MgLa2ZrO6(010) surface (P2_1/c), d_slab = 8.6 Å
functional: HSE06
calculated E_gap: 4.67 eV

Li2TiN2(11-20) surface (P-3m1), d_slab = 4.6 Å
functional: HSE06
calculated E_gap: 2.04 eV

HfZrTaTe2Se4 (Cm)
functional: rVV10
calculated E_gap: 0.00 eV

La3Au2Si4 (C2/m), (010) surface, 8.5 Å film
functional: r2SCAN
calculated E_gap: 0.00 eV

In3Ga2PAs4 (Imm2)
functional: HSE06
calculated E_gap: 0.75 eV

Ga2Sn2Bi (I4/mmm), (101) surface, 7.5 Å film
functional: TASK
calculated E_gap: 0.00 eV

LaY4Al2(10-11) surface (R-3m), d_slab = 4.5 Å
functional: HISS
calculated E_gap: 0.00 eV

fcc iridium(311) surface, d_slab = 6.9 Å
functional: PBEsol
calculated E_gap: 0.00 eV
measured: bulk Ir (fcc, Fm-3m): band gap = 0 eV (a metal, no gap)

CdZn2STeSe (Cm)
functional: mTASK
calculated E_gap: 2.41 eV

Au2Zn2In (P4/mbm), (100) surface, 3.9 Å film
functional: HISS+SOC
calculated E_gap: 0.00 eV

Ca2PdIn (P4/mmm)
functional: HSE06
calculated E_gap: 0.00 eV

Zr2TiGeO8 (Cmmm)
functional: HSE06
calculated E_gap: 3.34 eV

SrRuAlO6 (P312)
functional: HSE06
remark: doubtful
calculated E_gap: 1.10 eV

SnSi3(100) surface (Pmmn), 8.1-Å-thick slab passivated with hydrogen
functional: HSE06
calculated E_gap: 1.85 eV

TlFeBr3 (Pnma)
functional: HSE06
remark: doubtful
calculated E_gap: 2.81 eV

CaIn2SnBi2 (Pmc2_1)
functional: N12
calculated E_gap: 0.00 eV

Ga3Al2P3Sb2 (R3m)
functional: HISS+SOC
calculated E_gap: 0.45 eV

MgSn4ZnO6 (Cm), 2D slab, 1-layer
functional: HSE06+D3
calculated E_gap: 3.24 eV

MoRh(110) surface (P4/mmm), d_slab = 11.5 Å
functional: HSE06
calculated E_gap: 0.00 eV
measured: bulk MoRh (phase not stated): band gap = 0 eV (a metal, no gap)

Ag2In (Pnma), (010) surface, 8.4 Å film
functional: r2SCAN+D4
calculated E_gap: 0.00 eV

LaO2 (Amm2), (010) surface, 3.7 Å film
functional: HSE06
calculated E_gap: 3.74 eV

Ag6Al, (101)-oriented film, parent-cubic {771} orientation, thickness of about 9 Å, with replacement of the outermost silver by zinc
functional: HISS
calculated E_gap: 0.00 eV

Ca2PN3(001) surface (Cmce), d_slab = 11.2 Å
functional: TM
calculated E_gap: 2.17 eV

Zr2InAl(100) surface (I-4m2), d_slab = 8.3 Å
functional: HSE06
calculated E_gap: 0.00 eV